Ag4Au3Mg2 (C2/m, #12), neutral Au on the Mg site (Au_Mg), 36 atoms per supercell, pure elements as reference; hybrid DFT (HSE06) (remark: doubtful: it includes the strain energy of another functional's geometry); formation energy E_f: 1.00 eV
LaPt2ZnSi (P4/nmm), neutral La vacancy, 30-atom cell; DFT (r2SCAN); average outward displacement of the defect's nearest neighbors: -0.036 Å; maximum change in position of a host atom: 0.143 Å
InPd3Ti2 (P-3m1, #164), substitutional Zn on the Pd site (Zn_Pd) (next to 1 In, 6 Pd and 7 Ti), 1 of 18 replaced; SevenNet-0 (machine-learned potential); energy of substitution: 0.37 eV
ThNa2As2 (P-3m1, #164), (10-11) surface, 6.9 Å thick film; DFT (r2SCAN); ionization energy: 3.07 eV
Zr2N2O (C2/m, #12), (010) surface, 8.5 Å thick film; HSE12s; E_vac − E_CBM: 2.63 eV
Ta10W (C2/m); HSE03; computed energy gap: 0.00 eV
FePt5 (P-62m), (10-10) surface, 16.5 Å film; r2SCAN+rVV10; computed energy gap: 0.00 eV
Pd3Zr (I4/mmm, #139), (100) surface, 4.0 Å thick film; PBEsol+DMFT; computed energy gap: 0.00 eV
Sr3AsBi (Pmmn); DFT (r2SCAN); harmonic average of the effective mass of holes over crystal directions: 0.811 m0
VNiP (P-62m), As substituting for P (3-fold site), 1 in 9; DFT-LDA (remark: doubtful: it includes the strain energy of another functional's geometry); energy of substitution: 1.20 eV
Sb2TeSe2 (C2/m, #12); PET-OMat-S+D3(BJ) (machine-learned potential); speed of sound (shear waves, polycrystal): 1.693 km s⁻¹; Debye temperature derived from elastic moduli: 184.5 K
GaZn2NiIr2Zr3 (Cm, #8), substitutional Sc on the Zr site (Sc_Zr) (site 1 of 2), 1 of 9 replaced; DFT (PBEsol); near-Fermi-level density of states (DOS, window half-width ≈ 0.4 eV): 0.644 states/eV per atom
MoN (P63/mmc), Sr substituting for Mo (site 1 of 2), 1 in 16; DFT (r2SCAN); energy of substitution: 1.61 eV
Ag2K2GeSe4 (Fddd, #70), (010) surface, 10.2 Å thick film; DFT (r2SCAN); mean NN distance: 2.599 Å; slab thickness between the outermost nuclei: 9.757 Å; minimum interatomic distance: 2.348 Å
ordered SnCd0.5Hg0.5S2 (P2/m, #10); DFT (r2SCAN); V/N: 26.1 Å3/atom
Au2In2SnBi (R3m), neutral Sn-on-Bi antisite, 24-atom cell; DFT (r2SCAN) (remark: doubtful: the result may have an error that comes from the set-up or the analysis); average outward displacement of the defect's nearest neighbors: -0.053 Å
Ir3Si, thin (101)-oriented layer, approximately 11 Å thick, with Rh on the outermost Ir sites; DFT (PBEsol); mean NN distance: 2.432 Å; vertical height h between the lowest and highest atoms: 9.096 Å; distance from a substituent to the closest unsubstituted atom of the slab: 2.388 Å
Hf2Ta3 (C2/m); DFT (PBEsol); computed energy gap: 0.00 eV
ordered PbS0.2Se0.4Te0.4 (Immm, #71), (001) surface, 11.0 Å thick film; DFT (r2SCAN); surface energy: 0.53 J m⁻²
Ti2HfSiC4 (P3m1, #156), (11-20) surface, 6.7 Å thick film; DFT (r2SCAN); E_vac − E_CBM: 3.02 eV
Zn3Rb2S4 (Ibam, #72); DFT-LDA; computed width of the largest electronic gap close to E_F: 2.338 eV; computed energy gap between occupied and unoccupied states: 2.338 eV
ZrSnPtSe4S2 (Cm); rev-vdW-DF2; harmonic average of the effective mass of holes over crystal directions: 0.876 m0; mixing energy relative to ZrSnPtS6 and ZrSnPtSe6 in the Cm structure: 4.106 meV per atom
FrAgSnCl4F2 (C2); DFT (r2SCAN) (remark: doubtful: the cell and its end members may not have kept one structure); mixing energy relative to FrAgSnF6 and FrAgSnCl6 in the P312 structure: -24.52 meV per atom
YHfN2 (R-3m), (11-20) surface, 4.9 Å film; hybrid DFT (HSE06); E_vac − E_F: 2.71 eV